Calculated properties

rev-vdW-DF2 gives the bond scission step c-[C(CCH)CCHCHCHCH]* → c-[CCCHCHCHCH]* + CHC* on Ru(10-15) (remark: this method missed its lab check) an activation barrier from the adsorbed reactant of 1.30 eV. RPBE//rev-vdW-DF2 predicts that the elementary step MoO2F2* + * → MoOF2* + O* on Mo(321) (remark: it probably has a faster way to split) has an activation barrier from the adsorbed reactant of 0.20 eV and an energy of the transition state relative to the gas-phase reactant of -3.17 eV.